Q: What does DFT (PBE) give for Pb₂TiRuO₆ (P4/mmm) (remark: doubtful)?
A: The magnetization M is 0.04 Bohr magnetons per atom.

Task: estimate the PBE+D3(BJ) result for Mg₃Al₂N₄ (C2/c) (uniaxially strained by +3% along [001]).
Answer: average volume per atom 10.8 Å³/atom

Q: What does DFT (PBEsol) give for Al₂NP (R3̄m) (uniaxially strained by +0.75% along [11̄00])?
A: The lattice constant c is 16.58 Å, the crystal density is 3.470 g/cm³, the average distance from each atom to its closest neighbor is 2.208 Å, the minimum distance from N to its nearest neighbors is 2.136 Å, the d_max from N to its first coordination shell is 2.185 Å and the average transverse strain is -0.323 %.

Task: estimate the PET-MAD-S 1.6 (machine-learned potential) result for ordered Hf₁.₅Ti₀.₅AlC (P3m1) (under biaxial strain of +0.75% in the (101̄0) plane).
Answer: average volume per atom 15.9 Å³/atom